Computed values

formula & system & method & remark & C_Q (e²qQ/h) of ¹⁷O [MHz] \\
\hline
low-density a-InGaZnO$_{4}$ (ρ = 5.53 g/cm³) & O atom (bonded to 2 In and 1 Zn at 1.86 to 2.15 Å), pristine, quenched model 5 & r²SCAN with semicore states & such values missed their lab check; a learned potential made the glass & 4.86 \\